Compound & Case & Functional & Nearest-neighbour distance d$_{NN}$ of Ta (neighbour: O), charge -1 [angstrom] & Displacement of Ta from the lattice site in charge state -1 [angstrom] \\
\hline
cuprite (cuprous oxide) & Ta$_{Cu}$ defect & DFT-HSE06 & 1.78 & 0.46 \\